Computed values

Formula  Case  Functional  Remark  Result
germanium-I  substitutional In impurity complexed with a Ge vacancy, at the measured lattice, charge -3, atom: Ge with 3 Ge at 2.46 to 2.49 Å and 1 In at 2.83 Å, 2.2 Å from the defect  PBEsol ΔSCF on r2SCAN geometries  such values missed their lab check; one k-point can split like atoms by about 0.3 eV; less sure, as charge may have moved towards the hole  Ge 2p core-level shift relative to the perfect crystal -1.00 eV
wurtzite aluminium nitride  Ge substitutional on Al complexed with a Hf substitutional on Al, charge -2, atom: Ge with 3 N at 2.01 to 2.14 Å and 1 Hf at 2.47 Å, part of the defect  PBEsol ΔSCF on r2SCAN geometries  such values missed their lab check  Ge 2p core-level shift with respect to Ge_Al in the +1 charge state -3.55 eV
HfO₂/SiO₂/Si₀.₇₅Ge₀.₂₅(001) (channel strained to Si)  Ge atom (bonded to 2 Si at 2.35 Å, 1 P at 2.35 Å and 1 Ge at 2.45 Å; bonded to the added P; 1.8 Å into the Si0.75Ge0.25 from the Si0.75Ge0.25/SiO2 interface at the channel's lower face) at a Si dangling bond (backed by two Ge and one Si) with P in place of the Si (charge 0; 0.5 Å into the Si0.75Ge0.25 from the Si0.75Ge0.25/SiO2 interface at the channel's lower face) in a stack  PBEsol ΔSCF on HSE06 geometries  atoms' shifts narrowly missed their lab check; one small model of the interface; the alloy is an ordered stand-in  Ge 2p core-level shift (CLS) referenced to the same atom in the defect-free cell 0.24 eV; contribution of initial-state effects to the germanium 2p XPS shift compared with the same atom without the defect 0.22 eV; final-state relaxation contribution to the Ge 2p BE shift vs. the same atom with no defect 0.02 eV
coherent Si₀.₅Ge₀.₅/Si(001) heterostructure with Si₀.₅Ge₀.₅ strained to the substrate  Ge atom (bonded to 1 Si at 2.43 Å and 2 Ge at 2.46 to 2.61 Å; 2.0 Å from the defect's centre; 4.9 Å into the Si0.5Ge0.5 from the interface) at a Si vacancy (charge -1; spin moment 1 μB; 3.5 Å into the Si0.5Ge0.5 from the interface) in a stack  r2SCAN ΔSCF on HSE06 geometries  atoms' shifts narrowly missed their lab check; one small model of the interface; the mean of any spin-split line; includes a move of the unpaired electrons, which photoemission may not show  Ge 2p core-level shift (CLS) referenced to the same atom in the defect-free cell -0.40 eV
bixbyite yttrium sesquioxide  Ca substitutional on Y complexed with a Ge substitutional on Y, charge 0, on the Y site with 6 O at 2.25 to 2.33 Å, atom: Ge with 4 O at 1.80 to 1.82 Å, part of the defect  r2SCAN ΔSCF  such values missed their lab check  Ge 2p core-level shift with respect to Ge_Y in the +1 charge state -0.28 eV; Ge 2p initial-state CLS vs. Ge_Y (q = +1) -0.30 eV; final-state contribution to the Ge 2p core-level shift relative to Ge on the Y site in charge state +1 0.02 eV
wurtzite gallium mononitride  Al substitutional on Ga complexed with a Ge substitutional on Ga, charge +1, atom: Ge with 4 N at 1.88 to 1.89 Å, part of the defect  PBEsol ΔSCF on r2SCAN geometries  such values missed their lab check  Ge 2p core-level shift with respect to Ge_Ga in the +1 charge state 0.00 eV
Ge(001)–GeO₂ interface model 2  Ge atom (bonded to 5 O at 1.78 to 1.88 Å; 1.9 Å from the defect's centre; 5.0 Å into the amorphous GeO2 from the interface) at an O dangling bond (backed by one Ge) (charge -1; 4.4 Å into the amorphous GeO2 from the interface) in a stack  r2SCAN ΔSCF on HSE06 geometries  atoms' shifts narrowly missed their lab check; one small model of the interface; includes this model's interface dipole  Ge 2p binding energy minus its mean over interior atoms of the germanium without the defect 1.07 eV